DFT results

compound  system  theory  remark  mean partial charge from Bader analysis on the silicon attached to it before momentum transfer [e]
initially bare Si(100), with buckled dimers (p(2×2)), then modified (added F: 5.1 per nm²)  recoil ejection of F from the surface, kick along the outward normal to the F atom, which has 1 F-Si bond to the surface and is outermost, 1.18 nm² cell at 0 K  r2SCAN meta-GGA  Bader's method divides the host's own bonds unreliably  0.83